Calculated properties

Crystal  Symmetry  Method  Remark  Result  experimental value
VWS2Se2  #156  PBE+D3(BJ)  -  ρ 6.931 g cm⁻³; nearest-neighbor distance averaged over all atoms 2.417 Å; cell parameter a 3.214 Å; unit cell dimension c 12.24 Å; average V-site bond length (6 nearest neighbors) 2.410 Å  -
GaSc6InN8  #12  GGA-PBEsol  -  average Ga-site bond length (6 nearest neighbors) 2.205 Å  -
ScInAlN3  #156  GGA-PBE  -  CBM effective mass 0.54 m₀  -
Sn3Sb2  #224  GGA-PBEsol  -  ρ 5.669 g cm⁻³; nearest-neighbor distance averaged over all atoms 3.055 Å; cell parameter a 7.056 Å; average Sn-site bond length (4 nearest neighbors) 3.055 Å  -
CoNiSn4  #129  GGA-PBE  -  atomic volume 20 Å3/atom  -
FeSi-type CoSi  -  PET-OMat-S (machine-learned potential)  -  wavenumber of the lowest-lying optical phonon at the Brillouin zone centre (negative if imaginary) 180.0 cm^-1  -
corundum-type In2O3  #167  r²SCAN  doubtful: it includes the strain energy of another functional's geometry  heat of formation -1.8 eV/atom  formation enthalpy = -925.92 kJ/mol, or -1.9193 eV/atom (α, 298 K)
K2PbSnF6  P4/mmm  SevenNet-0 (machine-learned potential)  -  heat of formation -2.4 eV/atom  -